DFT (LDA) gives Ti4ZnRh [P4/nmm] a mean density of states in a window of roughly ±0.4 eV centred on EF of 0.769 states/eV per atom.
AM05 gives monoclinic Mn2NbVO8 [P2/m, no. 10] a mean density of states in a window of roughly ±0.4 eV centred on EF of 0.495 states/eV per atom, a spin polarisation in the vicinity of the Fermi level of -24.91 % and a largest on-site spin moment of 2.630 μ_B.
WC predicts that monoclinic Sn2Cu5S7 [C2, no. 5] ((100)-plane biaxial strain: +1.2%) has a mean density of states in a window of roughly ±0.4 eV centred on EF of 0.359 states/eV per atom, a strain energy of 1.580 meV per atom and an average in-plane stress (σxx + σyy)/2 (tensile > 0) of 1.070 GPa.
DFT-PBEsol gives monoclinic W2Pt2AlCu [P21/m, no. 11] (-3% biaxial strain parallel to (001), zero out-of-plane strain) a mean density of states in a window of roughly ±0.4 eV centred on EF of 0.477 states/eV per atom, a strain energy of 49.42 meV per atom and an average in-plane stress (σxx + σyy)/2 (tensile > 0) of -19.74 GPa.
DFT-PBEsol predicts that monoclinic Mg2FeTaN4 [P2/m, no. 10] (remark: not the ground state) has a mean density of states in a window of roughly ±0.4 eV centred on EF of 0.419 states/eV per atom.
DFT (r2SCAN) gives MoGeO4 [Pmmm] a mean density of states in a window of roughly ±0.4 eV centred on EF of 0.267 states/eV per atom, a spin polarisation in the vicinity of the Fermi level of 44.62 %, a largest on-site spin moment of 1.489 μ_B and a total-energy difference E − E(ordered I41md) of 32.81 meV per atom.
r²SCAN+rVV10 gives tetragonal CdCrRh4Ga2 [P4/mmm, no. 123] (remark: doubtful: the average over energy may be far from the value at the Fermi level itself, and can even change the other way) a mean density of states in a window of roughly ±0.4 eV centred on EF of 0.423 states/eV per atom.
DFT (r2SCAN) predicts that trigonal MgCdTe2 [P-3m1, no. 164] has a mean density of states in a window of roughly ±0.4 eV centred on EF of 0.121 states/eV per atom, a G_VRH of 12.41 GPa, a modulus of elasticity (Hill average) of 34.48 GPa, a stiffness matrix element C11 of 76.61 GPa, a stiffness matrix element C12 of 41.71 GPa and a stiffness matrix element C13 of 33.50 GPa.
MN15-L predicts that rhombohedral Hf3VTe8 [R-3m, no. 166] (remark: doubtful) has a mean density of states in a window of roughly ±0.4 eV centred on EF of 0.392 states/eV per atom and a largest on-site spin moment of 2.135 μ_B.
HSE03 gives monoclinic Fe2Mn [C2/m, no. 12] a mean density of states in a window of roughly ±0.4 eV centred on EF of 0.446 states/eV per atom and a largest on-site spin moment of 3.394 μ_B.
r²SCAN+D3(BJ) predicts that monoclinic C16H8F2N2Te2 [P21/c, no. 14] has a mean density of states in a window of roughly ±0.4 eV centred on EF of 0.043 states/eV per atom.
HSE06+D3(BJ) predicts that orthorhombic ZrTaVMoS8 [Pmm2, no. 25] has a mean density of states in a window of roughly ±0.4 eV centred on EF of 0.184 states/eV per atom, a spin polarisation in the vicinity of the Fermi level of 17.16 % and a largest on-site spin moment of 1.006 μ_B.
LDA (VWN) predicts that hexagonal Hf2RuAl3 [P63/mmc, no. 194] has a mean density of states in a window of roughly ±0.4 eV centred on EF of 0.775 states/eV per atom.
revTPSS gives tetragonal MnCo2Al3 [I4/mmm, no. 139] a mean density of states in a window of roughly ±0.4 eV centred on EF of 0.608 states/eV per atom, a spin polarisation in the vicinity of the Fermi level of -52.53 % and a largest on-site spin moment of 2.251 μ_B.
DFT (r2SCAN) predicts that rhombohedral Ge3Bi2Te6 [R3m, no. 160] has a mean density of states in a window of roughly ±0.4 eV centred on EF of 0.253 states/eV per atom.
DFT-PBEsol predicts that orthorhombic MgNiZn10 [Imm2, no. 44] has a mean density of states in a window of roughly ±0.4 eV centred on EF of 0.216 states/eV per atom.